First-principles data

| Crystal | Space group | Case | Method | Remark | Work function [eV] | lab value |
|---|---|---|---|---|---|---|
| Ta2Nb3N5 | Amm2 | (010) surface, 22.2 Å film | DFT-PBE | - | 4.47 | - |
| MoS2 (molybdenum disulfide) | - | As replacing S in a sheet, 1 of 24 replaced | DFT-PBEsol | - | 5.89 | - |
| Ca2SnGe | - | (010) thin film, thickness: approx. 9 Å, indexing: ordered cell | DFT-PBEsol | - | 3.49 | - |
| HfSeTe | P3m1 | sheet, 3 layers | rev-vdW-DF2 | doubtful | 5.05 | - |
| delta′-NbN | P63/mmc | (11-20) surface, 6.0 Å film | vdW-DF-cx | - | 3.65 | NbN (phase not stated): work function 3.92 eV |
| AuGe2 | - | (311) thin film, thickness ≈ 8 Å | DFT-PBE | - | 4.34 | - |
| FeSnAs (100) | Pmn21, #31 | d_slab = 6.0 Å | revPBE | doubtful | 3.88 | - |
| CoCu4 | C2/m | (100) surface, 11.0 Å film | WC | - | 4.71 | - |
| HfZrN2 (11-20) | P-6m2, #187 | d_slab = 9.5 Å | DFT-PBE | - | 3.81 | - |
| Fe3Al2Si3 (100) | P-1, #2 | d_slab = 8.4 Å | DFT-PBEsol | - | 4.49 | - |
| CoNiSi2 | - | (110) film, about 9 Å thick ({110} on the underlying tetragonal axes), with Cu for the outermost Co | DFT-PBE | - | 4.63 | - |
| Sb4Se3Te3 | - | Bi replacing Se (site 3 of 3) in a sheet, 1 of 6 replaced | HSEsol | doubtful | 5.18 | - |